{"compound": "α-cristobalite SiO2(101) with 4.9 single silanols per nm²", "system": "surface O atom (bonded to H and Si, and to Hf of the adsorbate; level with the adsorbate-free surface's top heavy atom) beside the adsorbed product of the step Hf-O-H* + Ti(OMe)4 → Hf-O-Ti(OMe)3* + MeOH (earlier: HfCl4 binds at O-H and loses Cl as HCl, then H2O replaces the grafted group's Cl with OH, releasing HCl (three times)), coverage 0.61 per nm²", "method": "r2SCAN ΔSCF on r2SCAN+rVV10 geometries", "remark": "its lab check passed, but had no case like this; the product may have lower forms", "core-level O 1s binding energy (from the vacuum level of the adsorbate-free surface, calibrated to one measured line) [eV]": 539.40, "core-level O 1s binding-energy shift (relative to the substrate's own line) [eV]": 1.43, "initial-state part of the O 1s shift (relative to the substrate's own line) [eV]": 1.22, "final-state (screening) part of the O 1s shift (relative to the substrate's own line) [eV]": 0.21}